First-principles data

According to PW6B95-D3(BJ)//ωB97X-D3(BJ), the protolytic elimination of HI from TaI5 + CH3SH to form Ta(CH3S)I4 in the gas phase (remark: the same calculation in ωB97M-V missed its lab check on transition metals' reaction enthalpies) has a heat of reaction ΔH at 298 K of 9.7 kJ mol⁻¹.

At the r²SCAN-D4//ωB97X-D3(BJ) level, the gas-phase protolysis Cu(P(CH3)3)Cp + HCl → Cu(P(CH3)3)Cl + CpH (remark: the same calculation in ωB97M-V missed its lab check on transition metals' reaction enthalpies) shows a heat of reaction ΔH at 298 K of -41.8 kJ mol⁻¹.

At the CCSD(T)//ωB97X-D3(BJ) level, the protolytic elimination of HCl from Nb(OH)3Cl2 + H2O to form Nb(OH)4Cl in the gas phase (remark: the same calculation in ωB97M-V missed its lab check on transition metals' reaction enthalpies) shows a heat of reaction ΔH at 298 K of 12.5 kJ mol⁻¹.

At the PW6B95-D3(BJ)//ωB97X-D3(BJ) level, the gas-phase oxidative addition Rh(C2H4)2(acac) + HBr → RhH(C2H4)2(acac)Br (acac: acetylacetonate) (remark: the same calculation in ωB97M-V missed its lab check on transition metals' reaction enthalpies) shows a heat of reaction ΔH at 298 K of -10.7 kJ mol⁻¹.

At the PBE0-D3(BJ)//ωB97X-D3(BJ) level, the gas-phase reaction between Nb(CH3)3Cl2 and OH yielding Nb(CH2)(CH3)2Cl2 and H2O by abstraction (remark: the same calculation in ωB97M-V missed its lab check on transition metals' reaction enthalpies; a species has a lower, rearranged form) shows a heat of reaction ΔH at 298 K of -87.1 kJ mol⁻¹.

At the r²SCAN-D4//ωB97X-D3(BJ) level, the vapor-phase conversion of ScCl3 and In(CH3)3 into Sc(CH3)Cl2 and In(CH3)2Cl by exchange of ligands (remark: not checked against measurements) shows a heat of reaction ΔH at 298 K of 53.5 kJ mol⁻¹.

At the r²SCAN-D4//ωB97X-D3(BJ) level, the vapor-phase conversion of PtH3F3 and SiH4 into PtH4F2 and SiH3F by exchange of ligands (remark: not checked against measurements; a species has a lower, rearranged form; strong spin-orbit coupling is left out; a species is a high-lying triplet, not what would really form) shows a heat of reaction ΔH at 298 K of -201.3 kJ mol⁻¹.

According to r²SCAN-D4//ωB97X-D3(BJ), the gas-phase reaction Mo(N(CH3)2)4 + SiH(NH2)3 → MoH(N(CH3)2)3 + Si(NH2)3(N(CH3)2) (second reactant: a molecular model of a hydride on nitride; surface modeled: silicon nitride) (remark: not checked against measurements) has a heat of reaction ΔH at 298 K of 3.3 kJ mol⁻¹.

According to ωB97M-V//ωB97X-D3(BJ), the protolytic elimination of CH4 from Sn(CH3)2F2 + HF to form Sn(CH3)F3 in the gas phase has a heat of reaction ΔH at 298 K of -61.2 kJ mol⁻¹, a ΔrG(100 °C, 1 bar) of -58.1 kJ mol⁻¹, a ΔrG(200 °C, 1 bar) of -57.3 kJ mol⁻¹, a ΔrG(300 °C, 1 bar) of -56.3 kJ mol⁻¹ and a ΔrG(400 °C, 1 bar) of -55.2 kJ mol⁻¹.

At the PW6B95-D3(BJ)//ωB97X-D3(BJ) level, the reaction MoI4(g) + Si2H6(g) → Mo(SiH3)I3(g) + SiH3I(g) (remark: not checked against measurements) shows a heat of reaction ΔH at 298 K of 29.8 kJ mol⁻¹.

At the ωB97M-V//ωB97X-D3(BJ) level, the protolytic elimination of HBr from MoO2BrI + HI to form MoO2I2 in the gas phase (remark: this method missed its lab check on transition metals' reaction enthalpies) shows a heat of reaction ΔH at 298 K of 5.8 kJ mol⁻¹, a ΔrG(100 °C, 1 bar) of 8.3 kJ mol⁻¹, a ΔrG(200 °C, 1 bar) of 9.0 kJ mol⁻¹, a ΔrG(300 °C, 1 bar) of 9.7 kJ mol⁻¹ and a ΔrG(400 °C, 1 bar) of 10.4 kJ mol⁻¹.

According to PBE0-D3(BJ)//ωB97X-D3(BJ), the gas-phase oxygen transfer Ir(hfac)(CO) + N2O → IrO(hfac)(CO) + N2 (hfac: hexafluoroacetylacetonate) (remark: the same calculation in ωB97M-V missed its lab check on transition metals' reaction enthalpies; strong spin-orbit coupling is left out) has a heat of reaction ΔH at 298 K of -198.1 kJ mol⁻¹.

At the PBE0-D3(BJ)//ωB97X-D3(BJ) level, the protolytic elimination of HBr from TiBr4 + CH3CH2OH to form Ti(CH3CH2O)Br3 in the gas phase (remark: the same calculation in ωB97M-V missed its lab check on transition metals' reaction enthalpies) shows a heat of reaction ΔH at 298 K of -19.9 kJ mol⁻¹.

According to ωB97M-V//ωB97X-D3(BJ), the gas-phase abstraction reaction Rh(C5H4C2H5)(CO)2 + CH3 → Rh(cyclo[C(CH2CH2)CHCHCHCH])(CO)2 + CH4 (remark: this method missed its lab check on transition metals' reaction enthalpies) has a heat of reaction ΔH at 298 K of -15.6 kJ mol⁻¹, a ΔrG(100 °C, 1 bar) of -15.8 kJ mol⁻¹, a ΔrG(200 °C, 1 bar) of -16.0 kJ mol⁻¹, a ΔrG(300 °C, 1 bar) of -16.1 kJ mol⁻¹ and a ΔrG(400 °C, 1 bar) of -16.3 kJ mol⁻¹.

At the CCSD(T)//ωB97X-D3(BJ) level, the gas-phase reaction between InCl3 and GeH3 yielding InCl2 and GeH3Cl by abstraction shows a heat of reaction ΔH at 298 K of -44.1 kJ mol⁻¹.

At the PBE0-D3(BJ)//ωB97X-D3(BJ) level, SiH2I2 + GeH2 → GeH3SiHI2 (insertion, gas phase) shows a heat of reaction ΔH at 298 K of -197.7 kJ mol⁻¹.